Compound & Case & Theory & Remark & Result \\
\hline
the reaction IrF* + H* → Ir* + HF* on Al/Ir-terminated IrAl(110) & - & optB88-vdW//rev-vdW-DF2 & this method puts whole depositions too far uphill & reaction energy relative to isolated adsorbed species, without coadsorbate interactions 1.14 eV \\
hydroxylated m-ZrO2(-111) surface (4.5 bridging OH/nm²) & reaction O-H* + MoOF4 → O-MoOF3* + HF, surface cell area 1.33 nm² & rev-vdW-DF2//r²SCAN+rVV10 & not checked against measurements & ΔE_rxn (separated reactants → adsorbed products) -2.69 eV \\
CH3C(CH2)O* → CH3C(CH)O* + H* on Ru(0001) & - & RPBE//rev-vdW-DF2 & not checked against measurements & reaction energy relative to isolated adsorbed species, without coadsorbate interactions -0.52 eV \\
methylated amorphous SiO2 with 2.8 Si-CH3/nm² and 1.4 OH/nm² (model of SiOCH) & reaction [C2H3O2]* + Ru(dmpd)2 → dmpd* + [C2H3O2]Ru(dmpd) (Ru(dmpd)2 = bis(2,4-dimethylpentadienyl)ruthenium) at a full inhibitor layer of acetic acid (bound by AcOH + OH* → C2H3O2* + H2O; 0.7 per nm²), surface cell area 1.45 nm² & optB88-vdW//r²SCAN+rVV10 & not checked against measurements; one patch of a glass that a learned potential made; the slab may have a lower form & net reaction energy with reactants and products at infinite separation 1.39 eV \\
reaction SiHBr2* → SiBr2* + H* on Si-terminated ZrSi2(021) (axes c < a < b) & - & rev-vdW-DF2 & not checked against measurements & reaction energy relative to isolated adsorbed species, without coadsorbate interactions -0.41 eV \\
the reaction SiBr2CH3* → SiBrCH3* + Br* on Si-terminated TiSi(210) (axes b < c < a) & - & optB88-vdW//rev-vdW-DF2 & not checked against measurements & reaction energy relative to isolated adsorbed species, without coadsorbate interactions -0.01 eV \\
the reaction H2* + F* → HF* + H* on Mo(111) & - & optB88-vdW//rev-vdW-DF2 & not checked against measurements & reaction energy relative to isolated adsorbed species, without coadsorbate interactions 0.69 eV \\
elementary step SiH2OC(CH3)(CHC(CH3)(O))(ads) → acac(ads) + SiH2(ads) on the Ir(211) surface & acac: acetylacetonate & r²SCAN+rVV10//rev-vdW-DF2 & not checked against measurements; a pose with a barely broken bond is lower & reaction energy relative to isolated adsorbed species, without coadsorbate interactions -0.18 eV \\
methylated silica glass (SiCOH) with three Si atoms per methyl group (simulation cell Si30C10O55H30) & reaction Si-CH3 + HF → Si-F + CH4 of one molecule with one Si-CH3 bond, attack at the Si of one SiO3C1 unit, 1.83 Å bond taken as typical, leaving C attached to 3 H and 1 Si at 110°, 110° and 112° to this bond & r²SCAN+rVV10 & this method missed its lab check on reaction energies; the glass is a bond-switching model & ΔEr (free gas + empty glass → reacted glass + free gaseous byproduct, < 0 if favorable) -1.52 eV \\
monoclinic HfO2(-111) with hydroxyl coverages of 2.3 OH/nm² (terminal) and 2.3 OH/nm² (bridging) & reaction O-H* + HfCp2Cl2 → O-Hf(C5H5)2Cl* + HCl (first ligand exchange), 1.31 nm² supercell & r²SCAN+rVV10 & not checked against measurements; the reference surface relaxed to a lower form; the surface rearranged as it relaxed & net reaction energy including product desorption, from separated reactants to separated products -0.59 eV; reaction energy from separated reactants to separated products, best site found -0.72 eV \\
clean tungsten (110) surface & reaction hexyne → C6H9* + H* (by C-H scission; hexyne = 3-hexyne), surface cell area 1.13 nm² & optB88-vdW//r²SCAN+rVV10 & not checked against measurements & reaction energy from the separated reactants to the adsorbed products, with the surface annealed -4.35 eV \\
Al(CH3)3Cl(ads) → Al(CH3)3(ads) + Cl(ads) on Al3Sc(111) with mixed Al/Sc termination & - & rev-vdW-DF2 & this method puts whole depositions too far uphill; an adsorbate has partly split & reaction energy relative to isolated adsorbed species, without coadsorbate interactions -0.41 eV \\
a-Si3N4 slab terminated by NH2 (4.3 nm⁻²) and NH (4.3 nm⁻²) & reaction [C2F3O2]* + HfCp(NMe2)3 → NMe2* + [C2F3O2]Hf(C5H5)(NMe2)2 (HfCp(NMe2)3 = (cyclopentadienyl)tris(dimethylamido)hafnium) at a full inhibitor layer of CF3COOH (bound by CF3COOH + NH2* → C2O2F3* + NH3; 3.4 per nm²), less one molecule per cell,, surface cell area 1.16 nm² & optB88-vdW//r²SCAN+rVV10 & not checked against measurements; its edge-sharing tetrahedra may be unusually reactive; one patch of a glass that a learned potential made; the slab has a lower form & ΔE_rxn (separated reactants → adsorbed products) -1.68 eV; net reaction energy with reactants and products at infinite separation -0.62 eV \\
C-O bond scission in adsorbed CO to give C* + O* on Co/Si-terminated CoSi2(110) & - & optB88-vdW//rev-vdW-DF2 & not checked against measurements & reaction energy relative to isolated adsorbed species, without coadsorbate interactions -0.15 eV \\
bare (100) face of TiN & reaction [C2H6N]* + Mo(C6H6)2 → [C2H6N]Mo(C6H6)* + C6H6 at a full inhibitor layer of bis(dimethylamino)dimethylsilane (bound by SiMe2(NMe2)2 → SiC4H12N* + C2H6N*; 1.1 per nm²), surface cell area 1.78 nm² & rev-vdW-DF2//r²SCAN+rVV10 & not checked against measurements; a structure isn't fully relaxed; other bonds change too & net reaction energy with reactants and products at infinite separation -0.33 eV \\
dissociation of cyclo[C(CH3)(SiCl3)CHCHCHCH]* into cyclo[C(CH3)(SiCl2)CHCHCHCH]* and Cl* on the Si-terminated PtSi(011) surface (axes b < a < c) & - & rev-vdW-DF2 & not checked against measurements & reaction energy relative to isolated adsorbed species, without coadsorbate interactions -1.39 eV \\